Calculated properties

compound  space group  theory  computed band-gap energy [eV]
BaYFeO4  Pnma  r2SCAN+U  2.61
CsScS2  P63/mmc  r2SCAN  2.07